Simulation summary

1. MgLuNO (space group #123): r2SCAN density 8.018 g cm⁻³, mean nearest-neighbor separation 2.232 angstrom, lattice parameter along the a axis 3.261 angstrom, lattice constant c 4.464 angstrom, average of the 6 shortest interatomic distances from the Mg site 2.281 angstrom
2. Rh7Ti (space group #225): HSEsol computed band gap E_g 0.0 eV